| compound | space group | case | method | mean outward NN displacement Δr around the defect [angstrom] | largest host-atom relaxation distance [angstrom] |
|---|---|---|---|---|---|
| Ba2MnZn2As2O2 | #139 | neutral zinc vacancy (V_Zn), calculated in a cell of 36 atoms | PBEsol | 0.019 | 0.160 |